DFT results

HSE06 gives a pair made of a Zr dopant on a Hf site and a missing O atom (Zr(Hf)–v(O)) in monoclinic HfO2 in P21/c (O site, CN = 4 (Hf), d_avg = 2.20 Å, M = 1 μB (q = +1), 0 μB (q = 0), metastable at q = +1) (remark: such energies were too low in their lab check) a vertical photoluminescence energy for electron capture at charge +1 of 1.10 eV and a vertical optical ionization energy, electron to the conduction band, initial charge state 0 of 3.05 eV.